DFT results

[DFT (r2SCAN)] Ag1 Cu7 [Cmmm]: imaginary dielectric function ε_2 (interband only) at 0.5 eV = 20, imaginary dielectric function ε_2 (interband only) at 0.75 eV = 5.0, imaginary dielectric function ε_2 (interband only) at 1 eV = 2.2, imaginary dielectric function ε_2 (interband only) at 1.25 eV = 1.2, imaginary dielectric function ε_2 (interband only) at 1.5 eV = 0.75, imaginary dielectric function ε_2 (interband only) at 2 eV = 7.0